Computed values

According to optB88-vdW//rev-vdW-DF2, AlF2I adsorbed on Al/Ir-terminated IrAl(110) (remark: the same calculation in rev-vdW-DF2 missed its lab check on binding energies; a pose with a barely broken bond is lower; some starts fell apart, so it may be short-lived) has a harmonic free energy of adsorption at 10 Pa (200 °C) of -1.28 eV, a harmonic free energy of adsorption at 10 Pa (300 °C) of -1.01 eV and a harmonic free energy of adsorption at 10 Pa (400 °C) of -0.74 eV.
At the optB88-vdW//rev-vdW-DF2 level, BHF2 adsorbed on Ir(211) (remark: the same calculation in rev-vdW-DF2 missed its lab check on binding energies; some starts fell apart, so it may be short-lived) shows a harmonic free energy of adsorption at 10 Pa (200 °C) of 0.75 eV, a harmonic free energy of adsorption at 10 Pa (300 °C) of 0.95 eV and a harmonic free energy of adsorption at 10 Pa (400 °C) of 1.15 eV.
According to r2SCAN+rVV10//rev-vdW-DF2, adsorbed cyclo-C(CHCH2)CHCHCHCHCH on the (321) surface of molybdenum (remark: the same calculation in rev-vdW-DF2 missed its lab check on binding energies) has a harmonic free energy of adsorption at 10 Pa (200 °C) of -3.03 eV, a harmonic free energy of adsorption at 10 Pa (300 °C) of -2.71 eV and a harmonic free energy of adsorption at 10 Pa (400 °C) of -2.39 eV.
At the r2SCAN+rVV10//rev-vdW-DF2 level, SiCl3I on Si-terminated NbSi2(10-12) (remark: the same calculation in rev-vdW-DF2 missed its lab check on binding energies) shows a harmonic free energy of adsorption at 10 Pa (200 °C) of 0.71 eV, a harmonic free energy of adsorption at 10 Pa (300 °C) of 0.96 eV and a harmonic free energy of adsorption at 10 Pa (400 °C) of 1.21 eV.
According to r2SCAN+rVV10//rev-vdW-DF2, SiO adsorbed on Si-terminated NiSi2(111) (remark: the same calculation in rev-vdW-DF2 missed its lab check on binding energies) has a harmonic free energy of adsorption at 10 Pa (200 °C) of -1.74 eV, a harmonic free energy of adsorption at 10 Pa (300 °C) of -1.49 eV and a harmonic free energy of adsorption at 10 Pa (400 °C) of -1.24 eV.
According to r2SCAN+rVV10//rev-vdW-DF2, Cl adatom on the Al-terminated (110) surface of Al3Ti (remark: the same calculation in rev-vdW-DF2 missed its lab check on binding energies) has a harmonic free energy of adsorption at 10 Pa (200 °C) of -2.77 eV, a harmonic free energy of adsorption at 10 Pa (300 °C) of -2.57 eV and a harmonic free energy of adsorption at 10 Pa (400 °C) of -2.37 eV.
At the r2SCAN+rVV10//rev-vdW-DF2 level, CH2CCH2 on Ru(10-11) (remark: the same calculation in rev-vdW-DF2 missed its lab check on binding energies) shows a harmonic free energy of adsorption at 10 Pa (200 °C) of -2.01 eV, a harmonic free energy of adsorption at 10 Pa (300 °C) of -1.73 eV and a harmonic free energy of adsorption at 10 Pa (400 °C) of -1.46 eV.
At the rev-vdW-DF2 level, C2H4 on the N/Ti-terminated (100) surface of TiN (remark: this method missed its lab check on binding energies) shows a harmonic free energy of adsorption at 10 Pa (200 °C) of 0.67 eV, a harmonic free energy of adsorption at 10 Pa (300 °C) of 0.89 eV and a harmonic free energy of adsorption at 10 Pa (400 °C) of 1.10 eV.
At the RPBE//rev-vdW-DF2 level, MoCl4 on β-Mo2N(001) with both Mo and N atoms in the terminating layer (remark: the same calculation in rev-vdW-DF2 missed its lab check on binding energies) shows a harmonic free energy of adsorption at 10 Pa (200 °C) of -2.31 eV, a harmonic free energy of adsorption at 10 Pa (300 °C) of -2.01 eV and a harmonic free energy of adsorption at 10 Pa (400 °C) of -1.72 eV.
At the rev-vdW-DF2 level, SiCl3CH3 on Ni(111) (remark: this method missed its lab check on binding energies) shows a harmonic free energy of adsorption at 10 Pa (200 °C) of 0.72 eV, a harmonic free energy of adsorption at 10 Pa (300 °C) of 0.95 eV and a harmonic free energy of adsorption at 10 Pa (400 °C) of 1.18 eV.
According to rev-vdW-DF2, BH2Cl adsorbed on Co(0001) (remark: this method missed its lab check on binding energies) has a harmonic free energy of adsorption at 10 Pa (200 °C) of -0.77 eV, a harmonic free energy of adsorption at 10 Pa (300 °C) of -0.51 eV and a harmonic free energy of adsorption at 10 Pa (400 °C) of -0.25 eV.
According to r2SCAN+rVV10//rev-vdW-DF2, adsorbed SiF2I2 on the Ni-terminated (100) surface of δ-Ni2Si (axis convention b < a < c) (remark: the same calculation in rev-vdW-DF2 missed its lab check on binding energies) has a harmonic free energy of adsorption at 10 Pa (200 °C) of -0.29 eV, a harmonic free energy of adsorption at 10 Pa (300 °C) of -0.03 eV and a harmonic free energy of adsorption at 10 Pa (400 °C) of 0.24 eV.
At the optB88-vdW//rev-vdW-DF2 level, SiCl3N(C(CH3)(NCH(CH3)2))(CH(CH3)2) adsorbed on Si-terminated CoSi2(111) (remark: the same calculation in rev-vdW-DF2 missed its lab check on binding energies; a lower, chelated state may have been missed) shows a harmonic free energy of adsorption at 10 Pa (200 °C) of 0.78 eV, a harmonic free energy of adsorption at 10 Pa (300 °C) of 1.07 eV and a harmonic free energy of adsorption at 10 Pa (400 °C) of 1.35 eV.
According to optB88-vdW//rev-vdW-DF2, MoO2Br2 adsorbed on the Si-terminated (112) surface of tetragonal MoSi2 (remark: the same calculation in rev-vdW-DF2 missed its lab check on binding energies; some starts fell apart, so it may be short-lived) has a harmonic free energy of adsorption at 10 Pa (200 °C) of -1.66 eV, a harmonic free energy of adsorption at 10 Pa (300 °C) of -1.38 eV and a harmonic free energy of adsorption at 10 Pa (400 °C) of -1.09 eV.
According to optB88-vdW//rev-vdW-DF2, CH3CH2CH3* on Si-terminated PtSi(011) (setting with b < a < c) (remark: the same calculation in rev-vdW-DF2 missed its lab check on binding energies) has a harmonic free energy of adsorption at 10 Pa (200 °C) of 0.66 eV, a harmonic free energy of adsorption at 10 Pa (300 °C) of 0.87 eV and a harmonic free energy of adsorption at 10 Pa (400 °C) of 1.08 eV.
According to r2SCAN+rVV10//rev-vdW-DF2, RhF6 adsorbed on RhSi(011) (MnP type, b < a < c setting) with Si termination (remark: the same calculation in rev-vdW-DF2 missed its lab check on binding energies) has a harmonic free energy of adsorption at 10 Pa (200 °C) of -5.68 eV, a harmonic free energy of adsorption at 10 Pa (300 °C) of -5.44 eV and a harmonic free energy of adsorption at 10 Pa (400 °C) of -5.21 eV.
At the rev-vdW-DF2 level, H2O on Al-terminated γ-TiAl(110) (remark: this method missed its lab check on binding energies) shows a harmonic free energy of adsorption at 10 Pa (200 °C) of 0.49 eV, a harmonic free energy of adsorption at 10 Pa (300 °C) of 0.69 eV and a harmonic free energy of adsorption at 10 Pa (400 °C) of 0.89 eV.
At the rev-vdW-DF2 level, Al(C2H5)2Cp adsorbed on Al/Sc-terminated Al3Sc(111) (remark: this method missed its lab check on binding energies) shows a harmonic free energy of adsorption at 10 Pa (200 °C) of -0.10 eV, a harmonic free energy of adsorption at 10 Pa (300 °C) of 0.22 eV and a harmonic free energy of adsorption at 10 Pa (400 °C) of 0.53 eV.
According to r2SCAN+rVV10//rev-vdW-DF2, H2O adsorbed on Al-terminated Al3Ta(110) (remark: the same calculation in rev-vdW-DF2 missed its lab check on binding energies) has a harmonic free energy of adsorption at 10 Pa (200 °C) of 0.44 eV, a harmonic free energy of adsorption at 10 Pa (300 °C) of 0.65 eV and a harmonic free energy of adsorption at 10 Pa (400 °C) of 0.86 eV.
According to optB88-vdW//rev-vdW-DF2, TaI3 on Si-terminated TaSi2(10-12) (remark: the same calculation in rev-vdW-DF2 missed its lab check on binding energies; the surface itself rearranges) has a harmonic free energy of adsorption at 10 Pa (200 °C) of -3.44 eV, a harmonic free energy of adsorption at 10 Pa (300 °C) of -3.13 eV and a harmonic free energy of adsorption at 10 Pa (400 °C) of -2.82 eV.
According to r2SCAN+rVV10//rev-vdW-DF2, I_ad on the Si-terminated (112) facet of tetragonal WSi2 (remark: the same calculation in rev-vdW-DF2 missed its lab check on binding energies) has a harmonic free energy of adsorption at 10 Pa (200 °C) of -1.85 eV, a harmonic free energy of adsorption at 10 Pa (300 °C) of -1.65 eV and a harmonic free energy of adsorption at 10 Pa (400 °C) of -1.45 eV.
According to rev-vdW-DF2, SiCl3N(CH3)2 adsorbed on Si-terminated ZrSi2(021) (axes c < a < b) (remark: this method missed its lab check on binding energies) has a harmonic free energy of adsorption at 10 Pa (200 °C) of 0.67 eV, a harmonic free energy of adsorption at 10 Pa (300 °C) of 0.94 eV and a harmonic free energy of adsorption at 10 Pa (400 °C) of 1.21 eV.
At the rev-vdW-DF2 level, HCHO adsorbed on Ni/Si-terminated NiSi(111) (remark: this method missed its lab check on binding energies) shows a harmonic free energy of adsorption at 10 Pa (200 °C) of -0.91 eV, a harmonic free energy of adsorption at 10 Pa (300 °C) of -0.65 eV and a harmonic free energy of adsorption at 10 Pa (400 °C) of -0.39 eV.
According to r2SCAN+rVV10//rev-vdW-DF2, AlH3 adsorbed on θ-CuAl2(001) with Al termination (remark: the same calculation in rev-vdW-DF2 missed its lab check on binding energies) has a harmonic free energy of adsorption at 10 Pa (200 °C) of -0.96 eV, a harmonic free energy of adsorption at 10 Pa (300 °C) of -0.70 eV and a harmonic free energy of adsorption at 10 Pa (400 °C) of -0.45 eV.
According to r2SCAN+rVV10//rev-vdW-DF2, adsorbed Al(CH3CH(CH2)CH3)Cl2 on the Al-terminated (100) facet of RuAl (remark: the same calculation in rev-vdW-DF2 missed its lab check on binding energies) has a harmonic free energy of adsorption at 10 Pa (200 °C) of -1.02 eV, a harmonic free energy of adsorption at 10 Pa (300 °C) of -0.73 eV and a harmonic free energy of adsorption at 10 Pa (400 °C) of -0.44 eV.
According to r2SCAN+rVV10//rev-vdW-DF2, the adsorbed acetylacetonato complex Zn(C2H5)(acac) on Rh(111) (acac: acetylacetonate) (remark: the same calculation in rev-vdW-DF2 missed its lab check on binding energies; the slab's lower magnetic state isn't used) has a harmonic free energy of adsorption at 10 Pa (200 °C) of -1.51 eV, a harmonic free energy of adsorption at 10 Pa (300 °C) of -1.18 eV and a harmonic free energy of adsorption at 10 Pa (400 °C) of -0.86 eV.
According to rev-vdW-DF2, N2O adsorbed on Cu(111) (remark: this method missed its lab check on binding energies) has a harmonic free energy of adsorption at 10 Pa (200 °C) of 0.82 eV, a harmonic free energy of adsorption at 10 Pa (300 °C) of 1.01 eV and a harmonic free energy of adsorption at 10 Pa (400 °C) of 1.20 eV.
At the rev-vdW-DF2 level, SiCl3OH on Si-terminated Mo3Si(110) (remark: this method missed its lab check on binding energies) shows a harmonic free energy of adsorption at 10 Pa (200 °C) of 0.72 eV, a harmonic free energy of adsorption at 10 Pa (300 °C) of 0.98 eV and a harmonic free energy of adsorption at 10 Pa (400 °C) of 1.23 eV.
At the rev-vdW-DF2 level, the HF–TiSi2(131) adsorption system (Strukturbericht C54 substrate, Si/Ti termination, Miller indices in the a < b < c setting) (remark: this method missed its lab check on binding energies) shows a harmonic free energy of adsorption at 10 Pa (200 °C) of 0.20 eV, a harmonic free energy of adsorption at 10 Pa (300 °C) of 0.41 eV and a harmonic free energy of adsorption at 10 Pa (400 °C) of 0.63 eV.
According to RPBE//rev-vdW-DF2, CH3 on W(110) (remark: the same calculation in rev-vdW-DF2 missed its lab check on binding energies) has a harmonic free energy of adsorption at 10 Pa (200 °C) of -0.86 eV, a harmonic free energy of adsorption at 10 Pa (300 °C) of -0.61 eV and a harmonic free energy of adsorption at 10 Pa (400 °C) of -0.36 eV.
According to rev-vdW-DF2, Al(CH3CH(CH2)CH3)2(CH2CHCH2) adsorbed on Al/Rh-terminated RhAl(110) (remark: this method missed its lab check on binding energies; a bond is so stretched that an adsorbate may be little more than its pieces) has a harmonic free energy of adsorption at 10 Pa (200 °C) of -1.22 eV, a harmonic free energy of adsorption at 10 Pa (300 °C) of -0.91 eV and a harmonic free energy of adsorption at 10 Pa (400 °C) of -0.61 eV.
At the optB88-vdW//rev-vdW-DF2 level, Al(N(CH3)2)2Cl adsorbed on Al/Co-terminated CoAl(110) (remark: the same calculation in rev-vdW-DF2 missed its lab check on binding energies) shows a harmonic free energy of adsorption at 10 Pa (200 °C) of -1.18 eV, a harmonic free energy of adsorption at 10 Pa (300 °C) of -0.86 eV and a harmonic free energy of adsorption at 10 Pa (400 °C) of -0.55 eV.